At the transition-state theory on r²SCAN+rVV10 (no better than guessing on published processes) level, the initial uptake of dicarbonyl(cyclopentadienyl)(ethyl)ruthenium after the inhibitor acetylacetone (enol) (100 Pa; a full layer wherever it stays) on bare Ru(0001) vs. methylated amorphous SiO2 standing in for SiOCH, σ(Si-CH3) = 2.8 nm⁻², σ(OH) = 1.4 nm⁻² (precursor at 10 Pa) (remark: this method missed its lab check on sticking probabilities; first steps on ideal surfaces, not a film's selectivity; one patch of a glass that a learned potential made; the slab may have a lower form; this approach missed its lab check on selectivity; uptake on Ru(0001) may be too high) shows a log10 of the uptake rate on Ru(0001) over that on SiOCH (150 °C) of 1.7, a log10 of the uptake rate on Ru(0001) over that on SiOCH (250 °C) of 0.1 and a log10 of the uptake rate on Ru(0001) over that on SiOCH (350 °C) of -0.8.